Calculated properties

r2SCAN+U predicts that O<sub>6</sub>TiY<sub>3</sub> (#1) has a mass density of 5.05 g/cm³ and an energy relative to competing phases of 84 meV/atom.